First-principles data

TaWB2 [Pm] by PBEsol → atomic volume 10.7 Å3/atom
Y2HfN3 [I4/mmm] by PBEsol → atomic volume 13.2 Å3/atom